r2SCAN+rVV10 gives the reaction [C5H7O2]* + HfCp2Cl2 → Cl* + [C5H7O2]Hf(C5H5)2Cl* (HfCp2Cl2 = dichlorobis(cyclopentadienyl)hafnium) at a full inhibitor layer of acetylacetone (enol) (bound by Hacac → C5H7O2* + ½ H2; 2.5 per nm²), less one molecule per cell, on clean (0001) facet of Ru (A = 1.57 nm² per cell) a reacting Hf···O separation at the transition state of 2.70 angstrom, a reacting Hf···Cl separation at the transition state of 2.63 angstrom and a reacting Cl···Ru separation at the transition state of 2.62 angstrom.
r2SCAN+rVV10 gives the reaction [C5H7O2]* + HfI4 → I* + [C5H7O2]HfI3 at a full inhibitor layer of acetylacetone (enol) (bound by Hacac + NH2* → C5H7O2* + NH3; 3.4 per nm²) on non-crystalline Si3N4 with 4.3 surface NH2 and 4.3 surface NH per square nanometer (A = 1.16 nm² per cell) (remark: one patch of a glass that a learned potential made; the slab has a lower form) a reacting Hf···O separation at the transition state of 2.20 angstrom, a reacting I···Si separation at the transition state of 3.92 angstrom, a reacting Hf···I separation at the transition state of 2.88 angstrom and a reacting O···Si separation at the transition state of 2.81 angstrom.
r2SCAN+rVV10 predicts that the reaction [C2H5O]* + HfCl4 → Cl* + [C2H5O]HfCl3 at a full inhibitor layer of ethanol (bound by EtOH → C2H5O* + ½ H2; 6.7 per nm²) on bare W(110) (1.48 nm² cell) (remark: an unconfirmed saddle) has a reacting Hf···O separation at the transition state of 2.78 angstrom, a reacting Hf···Cl separation at the transition state of 2.39 angstrom and a reacting Cl···W separation at the transition state of 4.03 angstrom.
r2SCAN+rVV10 gives the reaction [CHO2]* + HfCp(NMe2)3 → NMe2* + [CHO2]Hf(C5H5)(NMe2)2 (HfCp(NMe2)3 = (cyclopentadienyl)tris(dimethylamido)hafnium) at a full inhibitor layer of HCOOH (bound by HCOOH + OH* → CHO2* + H2O; 4.1 per nm²) on a-SiO2 slab with 4.1 surface OH per nm² (A = 1.45 nm² per cell) (remark: one patch of a glass that a learned potential made; the slab has a lower form) a reacting Hf···O separation at the transition state of 2.70 angstrom, a reacting N···Si separation at the transition state of 2.81 angstrom, a reacting Hf···N separation at the transition state of 2.21 angstrom and a reacting O···Si separation at the transition state of 1.68 angstrom.
r2SCAN+rVV10 predicts that the reaction [C6H15O3Si]* + Hf(NMe2)4 → NMe2* + [C6H15O3Si]Hf(NMe2)3* (Hf(NMe2)4 = tetrakis(dimethylamido)hafnium) at a full inhibitor layer of trimethoxy(propyl)silane (bound by Si(nPr)(OMe)3 → SiC6H15O3* + ½ H2; 1.8 per nm²) on clean (111) facet of Pt (A = 1.67 nm² per cell) (remark: an unconfirmed saddle) has a reacting Hf···O separation at the transition state of 3.73 angstrom, a reacting Hf···N separation at the transition state of 2.33 angstrom and a reacting N···Pt separation at the transition state of 2.56 angstrom.
r2SCAN+rVV10 predicts that the reaction [C2H3O2]* + HfCp2Cl2 → Cl* + [C2H3O2]Hf(C5H5)2Cl* (HfCp2Cl2 = dichlorobis(cyclopentadienyl)hafnium) at a full inhibitor layer of acetic acid (bound by AcOH + OH* → C2H3O2* + H2O; 6.7 per nm²), less one molecule per cell, on a-HfO2 slab with 6.7 surface OH per nm² (A = 1.19 nm² per cell) (remark: an unconfirmed saddle; one patch of a glass that a learned potential made) has a reacting Hf···O separation at the transition state of 2.11 angstrom, a shorter reacting Cl-Hf distance at the transition state of 2.77 angstrom and a transition-state Cl-Hf distance of the reacting pairs, longer of the two of 3.06 angstrom.
r2SCAN+rVV10 predicts that the reaction [C4H7O]* + Hf(NMe2)4 → NMe2* + [C4H7O]Hf(NMe2)3* (Hf(NMe2)4 = tetrakis(dimethylamido)hafnium) at a full inhibitor layer of butanal (bound by butanal → C4H7O* + H*; 3.8 per nm²), less one molecule per cell, on bare C54 TiSi2(001) surface (A = 1.57 nm² per cell) (remark: an unconfirmed saddle; the slab has a lower form) has a reacting Hf···O separation at the transition state of 2.33 angstrom, a reacting Hf···N separation at the transition state of 2.25 angstrom and a reacting N···Si separation at the transition state of 2.71 angstrom.
r2SCAN+rVV10 predicts that the reaction Hf(OtBu)4 → Hf(OtBu)3* + OtBu* (Hf(OtBu)4 = tetrakis(tert-butoxo)hafnium) at a full inhibitor layer of acetylacetone (enol) (bound by Hacac → C5H7O2* + ½ H2; 2.7 per nm²) on clean (111) facet of Cu (A = 1.48 nm² per cell) (remark: an unconfirmed saddle; the inhibitors move aside, over an unknown barrier) has a reacting Hf···O separation at the transition state of 3.08 angstrom and a reacting O···Cu separation at the transition state of 1.96 angstrom.
r2SCAN+rVV10 predicts that the reaction [C2H3O2]* + HfCl4 → Cl* + [C2H3O2]HfCl3* at a full inhibitor layer of acetic acid (bound by AcOH + OH* → C2H3O2* + H2O; 5.7 per nm²) on OH-terminated wz-CoO(0001), 5.7 bridge-bonded OH per nm², a model for cobalt's native oxide (A = 1.40 nm² per cell) (remark: an unconfirmed saddle) has a reacting Hf···O separation at the transition state of 3.05 angstrom, a reacting Cl···Co separation at the transition state of 3.52 angstrom, a reacting Hf···Cl separation at the transition state of 2.37 angstrom and a reacting O···Co separation at the transition state of 2.08 angstrom.
r2SCAN+rVV10 predicts that the reaction [C5H7O2]* + Hf(NMe2)4 → NMe2* + [C5H7O2]Hf(NMe2)3* (Hf(NMe2)4 = tetrakis(dimethylamido)hafnium) at a full inhibitor layer of acetylacetone (enol) (bound by Hacac → C5H7O2* + ½ H2; 3.3 per nm²), less one molecule per cell, on bare Mo(110) (1.54 nm² cell) (remark: the reference layer relaxed to a lower form) has a reacting Hf···O separation at the transition state of 3.07 angstrom, a reacting Hf···N separation at the transition state of 2.28 angstrom and a reacting N···Mo separation at the transition state of 2.93 angstrom.
r2SCAN+rVV10 predicts that the reaction [C2H3O2]* + Hf(NMe2)4 → NMe2* + [C2H3O2]Hf(NMe2)3* (Hf(NMe2)4 = tetrakis(dimethylamido)hafnium) at a full inhibitor layer of acetic acid (bound by AcOH + OH* → C2H3O2* + H2O; 5.4 per nm²), less one molecule per cell, on a-Al2O3 slab with 7.2 surface OH per nm² (A = 1.11 nm² per cell) (remark: one patch of a glass that a learned potential made; the reference layer relaxed to a lower form; the slab has a lower form) has a reacting Hf···O separation at the transition state of 3.52 angstrom, a reacting N···Al separation at the transition state of 2.61 angstrom, a reacting Hf···N separation at the transition state of 2.25 angstrom and a reacting O···Al separation at the transition state of 1.88 angstrom.